First-principles data

C on N's site with added H near the interface of Si3N4 on the polar faces of GaN, 6.0 Å into the GaN from interface 2, the N face, (000-1), of GaN against Si3N4 / r²SCAN (remark: one site in one model; shallow levels aren't counted) / stable charge across the gap of GaN: 0.00 e
gallium dangling bond back-bonded to three N atoms with an H atom added, near the interface of SiO₂ on GaN(1-100), 0.7 Å into the GaN from interface 2 / HSE06 (remark: one site in one model; shallow levels aren't counted; a lower structure may be missing; a form with H as a separate proton is probably lower) / stable charge across the gap of GaN: 0.00 e